| crystal | symmetry | system | theory | remark | ²⁷Al isotropic hyperfine coupling constant [MHz] | ²⁷Al dipolar hyperfine coupling b (A$_∥$ = a$_{iso}$ + 2b) [MHz] |
|---|---|---|---|---|---|---|
| wurtzite AlN | - | Ti$_\text{Al}$–Li$_\text{Al}$ center, charge -2, spin 1/2, about Cs symmetry, nucleus: Al with 4 N at 1.83 to 1.90 Å, 2.95 Å from the atom with the most spin, mean of 2 alike | DD-PBE0 on HSE06 geometries | the isotropic part lacks core polarization | 13.0 | 0.58 |
| α-Al$_2$O$_3$ | R$\bar{3}$c, No. 167 | Pd$_\text{Al}$ center, charge -1, spin 1, about C3 symmetry, nucleus: Al with 6 O at 1.84 to 2.01 Å, 2.8 Å from the atom with the most spin, mean of 3 alike | r2SCAN on HSE06 geometries | the isotropic part lacks core polarization | -3.11 | 0.67 |